Simulation summary

Formula & Case & Theory & Mo-O bond length in the transition state (breaking bond) [Å] & Magnitude of the TS imaginary frequency with the slab atoms held fixed [cm-1] & Q$_{ads}$^TS (Bader, net) [e] & Zero-point vibrational energy correction to the forward reaction barrier [eV] \\
\hline
the reaction MoO2Br2* → MoOBr2* + O* on Si-terminated Mo3Si(110) precovered with 8.9 Si per nm² & 1.35 nm² cell & rev-vdW-DF2 & 3.33 & 35 & -2.65 & -0.01 \\